Calculated properties

Crystal, Symmetry, System, experimental value, Functional, Remark, Work function [eV]
ZrTa₅C₆, #65, "(010) surface plane, 13.4 Å thick layer", -, r2SCAN meta-GGA, -, 3.6
Ca₃InGa, -, "slab model of the (001) surface, t_film ≈ 8 Å, surface ∥ parent {110}_tet, Ba replacing the outermost Ca", -, MS-B86bl, -, 2.2
Sc₅HfZn₆, #65, "(010) surface plane, 14.0 Å thick layer", -, r2SCAN meta-GGA, -, 3.9
Ta₃W₂Ru, #123, "(110) surface plane, 6.8 Å thick layer", -, DFT (PBEsol), -, 4.8
Mg₄Pt₂Ga₃, #12, "(001) surface plane, 10.9 Å thick layer", -, r2SCAN+D3(BJ)-ATM, -, 3.7
9R Li, -, "(0001) surface plane, 5.0 Å thick layer", "Li (phase not stated): work function 2.9 eV (relatively uncertain value, field emission)", HSE06 hybrid DFT, doubtful, 3.3
Sc₄PtNi₃, #166, "(112̄0) surface plane, 6.7 Å thick layer", -, r2SCAN+rVV10, -, 3.7
ZrNbN, #129, "(101) surface plane, 9.1 Å thick layer", -, HSE12s, -, 3.9
Ca2Rh, I4/mcm, "(101) surface, 11.5 Å film", -, TM, -, 3.0
CoC4N2H4Cl2, -, sheet, -, DFT (PBEsol), -, 4.9
Zr₃TiTe₈, #166, "2D sheet, 3L", -, DFT-LDA, -, 5.2
WSnS₃Se, #44, "(110) surface plane, 10.2 Å thick layer", -, DFT-LDA, -, 5.6
CoIn₈, #189, "(101̄0) surface plane, 20.2 Å thick layer", -, DFT (PBEsol), -, 4.2
RhPt₂Sn₄, #166, "(101̄1) surface plane, 7.2 Å thick layer", -, HSE06 hybrid DFT, -, 4.2
NbWPd₂Si₂, #11, "(010) surface plane, 3.7 Å thick layer", -, TM, -, 4.7
Th2Pd2In, P4/mbm, "(100) surface, 11.7 Å film", -, HSE06 hybrid DFT, -, 3.1
Hf₅Mn₄Ga, #123, "(110) surface plane, 8.9 Å thick layer", -, DFT (PBEsol), -, 4.4
Zr₄TiIn₃, #139, "(100) surface plane, 4.3 Å thick layer", -, HSE06 hybrid DFT, -, 3.8
NbMo₃S₄Se₄, -, "Fe_Mo center (next to 2 S and 4 Se) in a sheet, doped with 11.1% iron", -, DFT (PBEsol), -, 5.4
Sc₅PdNi₄, #123, "(110) surface plane, 8.9 Å thick layer", -, BEEF-vdW, -, 3.6
Ta₅W₃, #123, "(110) surface plane, 6.8 Å thick layer", -, optB88-vdW, -, 4.5
AuAg₂In, #119, "(100) surface plane, 4.2 Å thick layer", -, r2SCAN+rVV10+SOC, -, 4.4
MoPd₂Au₂, #164, "(101̄0) surface plane, 9.7 Å thick layer", -, BLYP, -, 4.4
KPtF6, R-3, "(11-20) surface, 11.2 Å film", -, DFT (PBEsol), -, 8.3
Sc4ZrRh, C2/m, "(110) surface, 6.3 Å film", -, r2SCAN meta-GGA, -, 3.0
Ni₂AuAgSn₄, #12, "(010) surface plane, 6.1 Å thick layer", -, r2SCAN+rVV10, -, 4.4
YPo, #225, "(001) surface plane, 12.5 Å thick layer", -, r2SCAN+rVV10, -, 3.3
Mg₅VRh₆, #65, "(010) surface plane, 12.9 Å thick layer", -, r2SCAN meta-GGA, -, 4.0
Pd₄Cu₃Ga₂, -, "slab model of the (101̄0) surface, about 7 Å thick, orientation given in the ordered crystal's axes, with silver in place of the outermost copper", -, DFT (PBEsol), -, 4.5
Zr₂Pd₂Au, #63, "(001) surface plane, 9.7 Å thick layer", -, r2SCAN+D3(BJ)-ATM+SOC, -, 4.0
Sc₅RhGa₄, #123, "(110) surface plane, 9.3 Å thick layer", -, HSE12, -, 3.8
AgCuAl₄, #156, "(112̄0) surface plane, 4.2 Å thick layer", -, DFT (PBEsol), "doubtful: the cells may differ in a second way, such as a distortion that only some of them made, so their differences needn't come from the stated change", 4.3